Computed values

3C-carborundum (F4̄3m), C_Si-O_C pair, 3C polytype, charge +1, spin 1/2, about C3v symmetry, nucleus: C with 4 Si at 1.88 to 1.89 Å, 5.13 Å from the atom with the most spin; r2SCAN on HSE06 geometries (remark: in a test radical the isotropic part was over 25% off the all-electron value); carbon-13 contact hyperfine coupling: 8.71 MHz; dipolar ¹³C hyperfine coupling constant T (A∥ = a_iso + 2T): 0.12 MHz
C (Fd-3m), Be on C's site next to a vacancy of C, charge +1, spin 1/2, about Cs symmetry, nucleus: C with 3 C at 1.51 to 1.53 Å and 1 Be at 1.95 Å, 2.67 Å from the atom with the most spin, mean of 2 alike; DD-PBE0 on HSE06 geometries (remark: may not be the lowest state of this charge); carbon-13 contact hyperfine coupling: 21.1 MHz; dipolar ¹³C hyperfine coupling constant T (A∥ = a_iso + 2T): 5.46 MHz; atomic spin population (Voronoi partitioning): 0.048 electrons